First-principles data

Crystal, Space group, Case, Method, Result
ZrMoSi, "Pnma, #62", ε_biax = -0.75% in the (001) plane, PBEsol, volume 16.4 Å3/atom
CoCu, "P-3m1, #164", -, LDA, magnetic moment per atom 0.74 μ_B/atom